With r²SCAN+rVV10, we obtain for CaLaAgSe₃ (No. 63) a number of 4d electrons per silver atom in filled states of 9.8, a centroid of the occupied Ag 4d PDOS (E_VBM = 0) of -3.97 eV, a number of 5d electrons per lanthanum atom in filled states of 1.9, a number of 4f electrons per lanthanum atom in filled states of 0.2, a centroid of the occupied La 4f PDOS (E_VBM = 0) of -1.23 eV and a number of 4p electrons per selenium atom in filled states of 4.9. With r²SCAN+rVV10, we obtain for FrCu₃SeS (No. 156) a mean atomic volume of 28.4 Å^3/atom. Calculations on Y₃Rh₂PtIn₃ (No. 189) with DFT-r2SCAN yield an electronic density of states at the Fermi level N(EF) of 0.55 per eV per atom. With r²SCAN+rVV10, we obtain for Tl3ErBi2Se6 (C2/m) (remark: 4f levels left out) a calculated band-gap energy of 0.95 eV. With r²SCAN+rVV10, we obtain for Rb2KTlCl6 (P21/c) a number of 4p electrons per rubidium atom in filled states of 6.0, a centroid of the occupied Rb 4p PDOS (E_VBM = 0) of -8.14 eV, a number of 3p electrons per potassium atom in filled states of 6.0, a centroid of the occupied K 3p PDOS (E_VBM = 0) of -10.91 eV, a number of 6s electrons per thallium atom in filled states of 1.0 and a centroid of the occupied Tl 6s PDOS (E_VBM = 0) of -5.26 eV. With DFT-r2SCAN, we obtain for Ti₄AlC₂Se (No. 187) an average Bader charge of Ti of 1.53 e, an average Bader charge of Al of -0.81 e, an average Bader charge of C of -2.07 e and an average Bader charge of Se of -1.15 e. Calculations on Y₂PdTe (No. 166) with r²SCAN+rVV10 yield an E_form of -1.17 eV atom⁻¹. With DFT-r2SCAN, we obtain for TiNiIrZn (I-4m2) a number of 3d electrons per zinc atom in filled states of 9.9 and a mean energy of the filled zinc 3d states measured from the Fermi level of -7.44 eV. Calculations on telluronevskite (Bi₃TeSe₂) with r²SCAN+rVV10 yield a Bi 6s partial density of states at the Fermi level per eV per Bi atom of 0.002, a Bi 6p partial density of states at the Fermi level per eV per Bi atom of 0.078, a Te 5s partial density of states at the Fermi level per eV per Te atom of 0.001, a Te 5p partial density of states at the Fermi level per eV per Te atom of 0.018 and a Se 4p partial density of states at the Fermi level per eV per Se atom of 0.007. Calculations on La₅Ga₂Bi (No. 140) with DFT-r2SCAN yield a number of 4p electrons per gallium atom in filled states of 2.1, a mean energy of the filled gallium 4p states measured from the Fermi level of -1.16 eV, a number of 6s electrons per bismuth atom in filled states of 1.6, a mean energy of the filled bismuth 6s states measured from the Fermi level of -10.93 eV, a number of 6p electrons per bismuth atom in filled states of 3.7 and a mean energy of the filled bismuth 6p states measured from the Fermi level of -2.57 eV. With DFT-r2SCAN, we obtain for LaYSn (No. 139) an E_form of -0.77 eV atom⁻¹. With DFT-r2SCAN, we obtain for Rb₃HgF₆ (No. 14) a minimum Hg–F interatomic distance of 2.09 Å and a minimum Rb–F interatomic distance of 2.69 Å. With DFT-r2SCAN, we obtain for Na₂Li₃AuO₄ (No. 12) a calculated minimum direct band gap of 2.46 eV and a calculated Eg (with SOC) of 2.48 eV. Calculations on Ac2TeSF2 (P-3m1) with DFT-r2SCAN yield a mean atomic volume of 24.0 Å^3/atom. With DFT-r2SCAN, we obtain for Pt₈Zn₂Ge (No. 12) a D(EF) with spin-orbit interaction of 0.60 per eV per atom. With r²SCAN+rVV10, we obtain for FrInBr₃ (No. 147) an energy above hull (E_hull) of 15 meV atom⁻¹, a theoretical density of 4.77 g cm⁻³ and a ΔEf with SOC of -1.392 eV atom⁻¹. Calculations on Ti₃Nb₂Ir (No. 65) with DFT-r2SCAN yield a worst-axis resistivity scaling figure of merit ρ0 × λ of 11.5 ×10⁻¹⁶ Ω m². Calculations on Sc₂Hf₅Zr₅ (No. 12) with DFT-r2SCAN yield an imaginary part of the interband dielectric function at 3 eV of 13 and an imaginary part of the interband dielectric function at 5 eV of 7.3. With DFT-r2SCAN, we obtain for Mg₅PtAu₄ (No. 123) a worst-axis resistivity scaling figure of merit ρ0 × λ of 11.4 ×10⁻¹⁶ Ω m². With r²SCAN+rVV10, we obtain for NiCrTe4 (C2/m) an E_form of -0.28 eV atom⁻¹. Calculations on Hf₂RhAl₃ (No. 166) with DFT-r2SCAN yield an elastic stiffness C11 of 273 GPa, an elastic stiffness C12 of 79.7 GPa, an elastic stiffness C13 of 92.1 GPa, an elastic stiffness C33 of 301 GPa, an elastic stiffness C44 of 103 GPa and an elastic stiffness C14 of 3.5 GPa. Calculations on ScMn₆GaSn₅ (No. 187) with DFT-r2SCAN yield a maximum integrated spin magnetization within an atomic sphere of 3.57 Bohr magnetons and a relative energy of the lowest-lying non-altermagnetic spin structure (lowest altermagnet taken as zero) of -53 meV per magnetic atom. With r²SCAN+rVV10, we obtain for MnSeS (C2/m) a number of 3d electrons per manganese atom in filled states of 5.3, a mean energy of the filled manganese 3d states measured from the Fermi level of -3.78 eV, a number of 4p electrons per selenium atom in filled states of 4.5, a mean energy of the filled selenium 4p states measured from the Fermi level of -3.18 eV, a number of 3p electrons per sulfur atom in filled states of 4.6 and a mean energy of the filled sulfur 3p states measured from the Fermi level of -3.51 eV. Calculations on RbK₃S₂ (No. 26) with r²SCAN+rVV10 shifted to the HSE06 gap yield a lowest photon energy with direct absorption coefficient α_dir ≥ 1 μm⁻¹ of 3.54 eV, a calculated energy difference ΔE (absorption onset minus band gap) of 0.13 eV, a lowest photon energy with direct absorption coefficient α_dir ≥ 10 μm⁻¹ of 4.34 eV, an α_direct at λ = 589 nm of 0.00 per μm and an ideal solar cell efficiency for a 0.5 μm thick absorber with direct absorption only of 1.1 %.